First-principles data

## LaAgO2 (space group R-3m), (01-12) surface, against: InP
band alignment (HSE06, as a correction to r²SCAN) results
E_CBM − E_CBM(InP) at the HSE06 level: 2.73 eV
HSE06 hole injection barrier from InP: 0.15 eV
barrier height min(Φe, Φh) from InP at the HSE06 level: 0.15 eV

## (001)-oriented scheelite-type dysprosium niobate surface
band alignment (HSE06, as a correction to r²SCAN) results
remark: 4f levels left out
E_CBM − E_CBM(InP) at the HSE06 level: 1.18 eV
HSE06 hole injection barrier from InP: 2.92 eV
HSE06 barrier min(Φe, Φh) for injection from InP at the most stable surface: 1.18 eV

## (100)-oriented F1 Ga1 H2 O2 surface (space group P212121, No. 19), atoms: as cut, against: InP
band alignment (HSE06, as a correction to r²SCAN+rVV10) results
E_CBM − E_CBM(InP) at the HSE06 level: 0.37 eV
HSE06 hole injection barrier from InP: 4.19 eV
barrier height min(Φe, Φh) from InP at the HSE06 level: 0.37 eV

## MgSnO3 (space group R3c), (11-20) surface, against: InP
band alignment (HSE06, as a correction to r²SCAN) results
E_CBM − E_CBM(InP) at the HSE06 level: -0.69 eV
HSE06 hole injection barrier from InP: 3.48 eV
barrier height min(Φe, Φh) from InP at the HSE06 level: -0.69 eV

## (110)-oriented Li6 O4 Zn1 surface (space group Cmcm, No. 63), against: InP
band alignment (HSE06, as a correction to r²SCAN) results
remark: from the mean of two faces 0.7 eV apart
E_CBM − E_CBM(InP) at the HSE06 level: 4.13 eV
HSE06 hole injection barrier from InP: -0.44 eV
barrier height min(Φe, Φh) from InP at the HSE06 level: -0.44 eV

## (-211)-oriented La6 O20 P4 Pb1 surface (space group P-1, No. 2), against: InP
band alignment (HSE06, as a correction to r²SCAN) results
remark: about 1.1 eV more on a face of like energy
E_CBM − E_CBM(InP) at the HSE06 level: 2.79 eV

## (110)-oriented ordered LuScGa0.25Al1.75O6 surface (space group P-1, No. 2)
band alignment (HSE06, as a correction to r²SCAN) results
E_CBM − E_CBM(InP) at the HSE06 level: 2.91 eV
HSE06 hole injection barrier from InP: 2.54 eV
HSE06 barrier min(Φe, Φh) for injection from InP at the most stable surface: 2.54 eV

## (210)-oriented La2 O6 W1 surface (space group P212121, No. 19), against: InP
band alignment (HSE06, as a correction to r²SCAN) results
E_CBM − E_CBM(InP) at the HSE06 level: 1.86 eV
HSE06 hole injection barrier from InP: 1.55 eV
HSE06 barrier min(Φe, Φh) for injection from InP at the most stable surface: 1.55 eV

## (0001)-oriented ilmenite-type lithium metaarsenate surface (space group R-3, No. 148), atoms: as cut, against: InP
band alignment (HSE06, as a correction to r²SCAN+rVV10) results
E_CBM − E_CBM(InP) at the HSE06 level: 3.78 eV
HSE06 hole injection barrier from InP: 0.67 eV
barrier height min(Φe, Φh) from InP at the HSE06 level: 0.67 eV

## (100)-oriented yttrium zirconate surface (space group Ama2, No. 40), against: InP
band alignment (HSE06, as a correction to r²SCAN) results
remark: a learned potential puts a cut that couldn't be used 0.29 J/m² lower
E_CBM − E_CBM(InP) at the HSE06 level: 2.99 eV
HSE06 hole injection barrier from InP: 0.93 eV
HSE06 barrier min(Φe, Φh) for injection from InP at the most stable surface: 0.93 eV

## (11-20)-oriented LiNbO3-type magnesium metagermanate surface, against: InP
band alignment (HSE06, as a correction to r²SCAN) results
E_CBM − E_CBM(InP) at the HSE06 level: -0.17 eV
HSE06 hole injection barrier from InP: 3.42 eV
barrier height min(Φe, Φh) from InP at the HSE06 level: -0.17 eV